First-principles data

With harmonic transition-state theory on rev-vdW-DF2, we obtain for MoO* → Mo* + O* on C-precovered Mo(110) (7.1 C/nm²) (surface cell area 1.12 nm²) (remark: this method missed its lab check on clean surfaces' barriers; the surface itself rearranges; the layer rearranges into a higher form than its reference, and a lower one may exist; the layer has a lower arrangement that the search missed; the search may have missed a lower arrangement of the layer; may include a further rebuilding of the surface; only an estimate, as no saddle converged) a log10 of the forward rate constant in s⁻¹ at 200 °C of 3.3, a log10 of the forward rate constant in s⁻¹ at 300 °C of 5.0 and a log10 of the forward rate constant in s⁻¹ at 400 °C of 6.2. With rev-vdW-DF2, we obtain for H$_2$O adsorbed on Ru(0001) already carrying 7.9 O adatoms per square nanometre (surface cell area 1.02 nm²) (remark: this method missed its lab check on clean surfaces) an adsorption energy, with more negative values meaning stronger binding of -0.75 eV and a coverage-induced change in adsorption energy from the clean surface (positive if weaker) of -0.14 eV. With vdW-DF2, we obtain for Cl2 adsorbed on Ir(111), with a quarter layer of O in fcc hollows (2×2) (coverage 0.98 per nm², reacted: split into 2 × Cl (on Ir), 1 Cl-Cl bond opened) (remark: not checked against measurements; other products may be lower) an E$_{ads}$ for reactive adsorption from the gas phase (negative if exothermic) of -2.26 eV. With rev-vdW-DF2, we obtain for the dissociation of adsorbed Ti(CH$_3$)(NH$_2$)Cl$_3$ into adsorbed Ti(CH$_3$)(NH)Cl$_3$ and H on the N/Ti-terminated TiN(100) surface (remark: this method missed its lab check) an activation energy (E$_a$) relative to the adsorbed reactant state of 1.35 eV. With r2SCAN meta-GGA, we obtain for an O atom (bonded to 3 In; 3.25 Å from the defect) at an O vacancy (charge 0; the missing O was bonded to 2 In and 1 Ga; nearest metals Ga at 1.8 Å, In at 2.1 Å, In at 2.6 Å, In at 3.1 Å and In at 3.2 Å) in a-In–Ga–Zn–O with cation ratio In:Ga:Zn = 10:1:1 (remark: not checked against measurements; a learned potential made the glass; it may ionize in a larger cell; with the core hole its sign may differ) an initial-state O 1s core-level binding energy shift relative to the O average in the defect-free film of -0.15 eV and an initial-state contribution to the O 1s binding energy shift, referenced to the same atom with no defect present of 0.08 eV. With scalar-relativistic CCSD(T), we obtain for an isolated neutral Ti–Ru atom pair (lowest electronic state found, relative to the separated-atom limit) (remark: not checked against measurements) a pair potential V(r) at r = 1.6 Å of -3.350 eV. Calculations on a free-standing (111) slab of nonpolar orthorhombic (Pbcn) HfO$_2$ with 5 cation layers (indexed in a 4.9 × 5.7 × 5.2 Å basis, double-sided replacement of oxygen with NH, 2 per side per 48 Å² cell) with r²SCAN+rVV10 (remark: not checked against measurements; it may have no barrier to the lower form; sensitive to the arrangement of H; only metastable) yield a cation interlayer distance d_1,2, counted from the higher-vacuum-level face of 2.984 Å, a cation interlayer distance d_2,3, counted from the higher-vacuum-level face of 3.031 Å, a cation interlayer distance d_3,4, counted from the higher-vacuum-level face of 2.971 Å and a cation interlayer distance d_4,5, counted from the higher-vacuum-level face of 2.843 Å. With transition-state theory on HSE06-D3(BJ)//r²SCAN+rVV10, we obtain for the reaction MoCl5 → MoCl4* + Cl* at a full inhibitor layer of ethanol (bound by EtOH + OH* → C2H5O* + H2O; 5.4 per nm²) on amorphous Al$_2$O$_3$ film surface with an areal OH density of 7.2/nm² (A = 1.11 nm², P = 10 Pa) (remark: not checked against measurements; from a constrained structure, not a true saddle; one patch of a glass that a learned potential made; the product can fall back, so it assumes a further step that takes 1 s; the slab has a lower form; the top may be a constrained point on the way into the layer; with estimated vibrations) a log10 of the net turnover frequency in s⁻¹ at 250 °C, neglecting competing reactions of -15.7, a log10 of the net turnover frequency in s⁻¹ at 400 °C, neglecting competing reactions of -15.3 and a log10 of the net turnover frequency in s⁻¹ at 550 °C, neglecting competing reactions of -15.0. Calculations on an isolated pair of neutral Be and Sr atoms (lowest electronic state found, relative to the separate atoms) with scalar-relativistic MP2 (remark: not checked against measurements) yield a pair potential V(r) at r = 0.1 Å of 10497.2 eV, a pair potential V(r) at r = 0.125 Å of 7257.3 eV, a pair potential V(r) at r = 0.15 Å of 5244.4 eV, a pair potential V(r) at r = 0.2 Å of 3028.4 eV, a pair potential V(r) at r = 0.25 Å of 1948.1 eV and a pair potential V(r) at r = 0.3 Å of 1349.1 eV. Calculations on the complex formed by Mg substituting for Si and a Si antisite on the N site in β-Si$_3$N$_4$ (charge -2, C1 but nearly Cs symmetry, local vibrational mode: the 3rd highest of 4 found about its light atoms, mostly of atoms other than the defect's Mg) with r2SCAN meta-GGA (remark: further local modes may be missing; may lie within the host's longitudinal optical band) yield a harmonic wavenumber ν̃ of 1180 cm^-1. Calculations on a Ga atom (neighbours O at 1.83, 1.85, 1.85 and 1.94 Å; nearest metal Zn at 2.86 Å; 4.21 Å from the defect) at an O vacancy holding two H (charge +1; as H2; the missing O was bonded to 2 In and 1 Ga; nearest metals In at 2.1 Å, Ga at 2.3 Å, In at 3.0 Å, Ga at 3.7 Å and Ga at 3.8 Å) in amorphous InGaZnO4 with LAK on r²SCAN geometries (remark: a learned potential made the glass; it may ionize in a larger cell; this form is never the stable one in HSE06) yield a s-orbital spin population in the atom's PAW sphere of 0.006 electrons, a p component of the local spin magnetization in the PAW sphere of 0.003 electrons and a d spin density integrated over the atom's PAW sphere of 0.000 electrons. Calculations on RhH(PF$_3$)$_2$* on Al/Rh-terminated RhAl(110) with r²SCAN+rVV10//rev-vdW-DF2 (remark: the same calculation in rev-vdW-DF2 missed its lab check) yield a formation energy (reference phases: Rh(s), HF(g), PH$_3$(g), H$_2$(g)) of -6.32 eV. With r²SCAN + SOC + Boltzmann transport with a constant relaxation time, we obtain for Au2Ga [Cmc21] (r2SCAN structure, axes a < c < b) (remark: the same calculation in r2SCAN missed its lab check on Hall coefficients for a constant mean free path) an ordinary Hall coefficient for B ∥ a and ω$_{cτ}$ ≪ 1 at 295 K (R$_H$ < 0 for electrons) of -4.64 ×10⁻¹⁰ m³/C, a normal Hall coefficient at 295 K (low field along b, negative for n-type conduction) of 0.559 ×10⁻¹⁰ m³/C, a weak-field ordinary Hall constant at 295 K for a c-axis field (positive if hole-like) of 4.07 ×10⁻¹⁰ m³/C and an ordinary R$_H$ at 295 K (low-field limit, directional average, negative if electron-like) of -0.003 ×10⁻¹⁰ m³/C. With ωB97X-D3(BJ), we obtain for gaseous WO(OMe) (name: methoxooxotungsten) a Hirshfeld charge on W of 0.53 e, a q$_{Hirshfeld}$(terminal O on central W) of -0.39 e, a Hirshfeld charge of the OMe group of -0.14 e, a Hirshfeld spin population on the W atom of 2.95, a Hirshfeld spin density on the terminal O of the central W atom of 0.00 and a Hirshfeld spin population of the methoxide ligand of 0.05. Calculations on the gas-phase reaction HfCpCl3 + SiH(OSiH3)3 → Hf(Si(OSiH3)3)Cl3 + CpH (second reactant: a molecular model of a hydride; surface modeled: silica) with PW6B95-D3(BJ)//ωB97X-D3(BJ) (remark: not checked against measurements; the new group bends back onto the metal, which a surface may not allow) yield an enthalpy of reaction at 298 K of 237.7 kJ mol⁻¹. Calculations on the etch step (*O)2SiF2 + CF2(g) → (*O)SiF2-CF2-*O (CF2 inserting into the Si-O back bond) on hydroxylated α-quartz SiO$_2$(0001) (9.7 geminal silanols/nm²) (1.44 nm² surface cell) with HSE06-D3(BJ)//r²SCAN+rVV10 with a ωB97M-V cluster correction (remark: r2SCAN+rVV10 missed its lab check on barriers; a higher saddle may lie on the way) yield a barrier height ΔE‡ above the adsorbed pre-reaction complex of 1.47 eV, a relative TS energy (separated reactants = 0) of 1.03 eV and a back-reaction barrier of 1.09 eV.